Calculated properties

r2SCAN-D4//ωB97X-D3(BJ) run on the gas-phase dissociative electron attachment e⁻ + CrF2 → CrF⁻ + F (remark: not checked against measurements) finished: thermochemical threshold Eth(0 K) = 4.44 eV
r2SCAN with a full core hole run on amorphous mixed oxide of indium, gallium and zinc in the atomic proportions 10:1:1, O atom (neighbours In at 2.13 Å (which has 5 O), In at 2.15 Å (6 O), In at 2.19 Å (5 O), Zn at 2.24 Å (4 O)), defect-free quenched configuration #2, spectral broadening 1 eV, measured ZnO peak used as the energy calibration standard (remark: not checked against measurements; a learned potential made the glass) finished: O K-edge XAS peak cross-section (1st of 2 peaks) = 1.14 Mb, O K-edge XAS peak cross-section (peak 2 of 2) = 0.74 Mb
PBE0-D3(BJ)/SMD//B3LYP-D4 run on the aqueous cleavage of the Si-C bond of Si(CH2SiH3)2(OH)-CH2SiH3 (a cluster model of SiC or SiCO) by HF, 3 further explicit waters, etchant at 1 mol/L, dissociative path (remark: this method missed its lab check; no saddle was found, so a constrained structure stands in for it) finished: Gibbs free energy of the third transition state (Si–F bond formation with 3 H transfers) relative to the separated reactants at 25 °C = 124.5 kJ mol⁻¹
r2SCAN meta-GGA run on amorphous InGaZnO₄ cooled from the melt at 270 K/ps, O atom (bonded to 1 In, 1 Ga and 1 Zn; 3.82 Å from the defect) at an O vacancy (charge 0; the missing O was bonded to 1 In, 1 Ga and 2 Zn; nearest metals Ga at 1.5 Å, In at 1.9 Å, Zn at 2.2 Å, Zn at 2.5 Å and In at 3.5 Å) (remark: such values missed their lab check; a learned potential made the glass; the sign means little, as η is near 1) finished: oxygen-17 quadrupolar coupling C_Q = 4.24 MHz, EFG tensor asymmetry = 0.96